DFT results

With DFT-PBEsol, we obtain for an arsenic-for-sulfur substitution (AsS) in rhombohedral NaInS2 (space group R-3m, no. 166) (1 in 14) a net spin magnetic moment per cell of 0.999 μB and a maximum site-projected spin moment of 0.212 μB.
With r²SCAN+rVV10, we obtain for a neutral native oxygen interstitial (O(i)) in monoclinic Ba2MnO3 (space group C2/c, no. 15) (24-atom cell) (remark: not the ground state) a net spin magnetic moment per cell of 18 μB and a maximum site-projected spin moment of 3.803 μB.